DFT results

| Crystal | Space group | Case | Theory | Result |
|---|---|---|---|---|
| InSbSc2 | R-3m | - | MACE-MPA-0 (machine-learned potential) | B0 49 GPa |
| Al9TaTi2 | Fmmm | - | rev-vdW-DF2 | DOS near EF (about ±0.4 eV) 0.353 states/eV per atom |
| Hf2N3Ti2 | Imm2 | - | r2SCAN meta-GGA | intrinsic resistivity at 300 K 37.8 μΩ cm |
| zincblende mercury selenide | - | +2% (110) biaxial strain | r2SCAN meta-GGA | lowest Γ-point phonon frequency excluding acoustic modes (imaginary reported as negative) 106.8 1/cm |